Simulation summary

Pd2CoFe3 in #10
functional: PBEsol
D(E) averaged from about 0.4 eV below to about 0.4 eV above EF: 0.710 states/eV per atom
spin polarisation near the Fermi level: -46.00 %
largest local magnetic moment (spin contribution): 2.821 μB

Y6ZnCdN2 in Pmma, 2 + 2 superlattice
functional: WC
D(E) averaged from about 0.4 eV below to about 0.4 eV above EF: 0.923 states/eV per atom

NiCo4Ir in #5
functional: LDA
D(E) averaged from about 0.4 eV below to about 0.4 eV above EF: 1.517 states/eV per atom
spin polarisation near the Fermi level: -15.61 %
largest local magnetic moment (spin contribution): 1.513 μB

CsCl-type ruthenium monosilicide in #221
functional: rSCAN
D(E) averaged from about 0.4 eV below to about 0.4 eV above EF: 0.138 states/eV per atom

RuFeSi4 in #123, periodic 1/1 multilayer
functional: SCAN
D(E) averaged from about 0.4 eV below to about 0.4 eV above EF: 0.315 states/eV per atom

NbTaN2 in #57, periodic 2/2 multilayer
functional: HSE06
D(E) averaged from about 0.4 eV below to about 0.4 eV above EF: 0.138 states/eV per atom

Sn4Cu2ZrHf in #99
functional: r2SCAN
D(E) averaged from about 0.4 eV below to about 0.4 eV above EF: 0.405 states/eV per atom

Ni2YbAs2 in #139
functional: HSEsol
D(E) averaged from about 0.4 eV below to about 0.4 eV above EF: 0.365 states/eV per atom

PtCoZr4 in #97
functional: LAK
D(E) averaged from about 0.4 eV below to about 0.4 eV above EF: 1.176 states/eV per atom

RuMnAs4 in #10
functional: PBEsol+SOC
D(E) averaged from about 0.4 eV below to about 0.4 eV above EF: 0.446 states/eV per atom
largest local magnetic moment (spin contribution): 1.790 μB
max. abs. orbital moment on a single atom: 0.016 μB

Pt6PdCoGe4 in #6
functional: r2SCAN
D(E) averaged from about 0.4 eV below to about 0.4 eV above EF: 0.322 states/eV per atom

HgIn4SeTeS in #6, periodic 2/2 multilayer
functional: PBEsol
D(E) averaged from about 0.4 eV below to about 0.4 eV above EF: 0.357 states/eV per atom

Zr3N in #167
functional: WC
D(E) averaged from about 0.4 eV below to about 0.4 eV above EF: 0.807 states/eV per atom

AlNiRu2 in #225
functional: LDA
D(E) averaged from about 0.4 eV below to about 0.4 eV above EF: 1.052 states/eV per atom

SnZnHf4 in #123, periodic 1/1 multilayer
functional: HSEsol
D(E) averaged from about 0.4 eV below to about 0.4 eV above EF: 0.440 states/eV per atom

full-Heusler Ru2VSi
functional: TM
remark: not the ground state
D(E) averaged from about 0.4 eV below to about 0.4 eV above EF: 0.700 states/eV per atom
spin polarisation near the Fermi level: 72.16 %
largest local magnetic moment (spin contribution): 0.929 μB